Calculated properties

According to r2SCAN, B₂Al₃In₃Sb₄As₄ [C2, No. 5] has a formation energy per atom of -0.06 eV per atom.
At the MS2 level, SnGe₁₄C [P3m1, No. 156] shows a density of states N(E) averaged over approximately EF ± 0.4 eV of 0.079 states/eV per atom.
At the PBEsol level, the Ru_{Ir} defect (6-fold site) in Ir₃Ni₅Si₈ [Cm, No. 8] (1/6 substitution) shows a density of states N(E) averaged over approximately EF ± 0.4 eV of 0.232 states/eV per atom.
At the r2SCAN level, the (10-11) surface of Ag4In [R-3m] (7.7 Å film) shows an electron work function of 4.03 eV.